Simulation summary

According to r2SCAN, N3 Nb1 Sc2 (P$\bar{3}$m1, trigonal) has a density of 5.64 g/cm^3, an energy relative to the most stable decomposition products of 81 meV per atom, a cohesive energy of the solid of 6.70 eV/atom and a density of states at the Fermi level of 0.21 per eV per atom. According to PBEsol, γ-TiCu (P4/nmm, tetragonal) has a density of 6.69 g/cm^3, an energy relative to the most stable decomposition products of -13 meV per atom and a density of states at the Fermi level of 0.61 per eV per atom. Experimentally, TiCu (amorphous) has a density of 6.25 g/cm³. According to r2SCAN, In8 Ni1 Sc2 (P4/mmm, tetragonal) has a density of 7.43 g/cm^3, an energy relative to the most stable decomposition products of 6 meV per atom, a cohesive energy of the solid of 3.24 eV/atom and a density of states at the Fermi level of 0.36 per eV per atom. According to r2SCAN+rVV10, cubic Na$_{3}$SbSe$_{4}$ has a density of 4.11 g/cm^3, an energy relative to the most stable decomposition products of -3 meV per atom and a cohesive energy of the solid of 3.00 eV/atom.